Simulation summary

1. InNi2La (space group #166): PBEsol formation energy -0.36 eV per atom
2. Co2WB4 (space group #71): BEEF-vdW formation energy -0.34 eV per atom
3. AgC2N3 (space group #63): SOGGA relative permittivity εr (electronic contribution, averaged over directions) 3.623, directionally averaged long-wavelength refractive index 1.903
4. ordered Sc0.5In0.5N (space group #129): PBEsol me* 0.29 mₑ
5. AgB (space group #139): PBEsol bulk resistivity × MFP, basal plane 9.468 10⁻¹⁶ Ω m², out-of-plane (c-axis) ρλ product 18.51 10⁻¹⁶ Ω m²
6. SnRbSb (space group #160): HSE06 (remark: without LO-TO splitting) highest phonon wavenumber at q = 0 (without LO–TO splitting) 178 cm-1
7. Cr2V (space group #227): RPA@r2SCAN formation energy 0.06 eV per atom
8. CaZn2S2Te (space group P3m1): mBEEF harmonic average of the effective mass of holes over crystal directions 0.356 mₑ
9. β-GaS: PBEsol+D3(BJ) calculated bandgap 1.55 eV; vs measured: band gap 2.5 eV
10. Pt3TeS2Se3 (space group #8), -3% uniaxial strain along [010]: rVV10 atomic volume 21.8 Å³ per atom
11. AuSrSb (space group #194): r²SCAN lowest optical-branch frequency at the BZ center (negative for an imaginary mode) 38.95 cm-1
12. Ga2In3P3Sb2 (space group #160), +2% uniaxial strain along [1-100]: r²SCAN strain-induced change in total energy 2.676 meV/atom, longitudinal stress in uniaxial tension (+) or compression (−) 1.583 GPa